First-principles data

Within DFT (r2SCAN), K2NaLaF6 (potassium sodium lanthanum fluoride) (space group I4/m) (remark: doubtful) is found to have a direction-averaged hole mass mh (harmonic mean) of 3.878 m_0.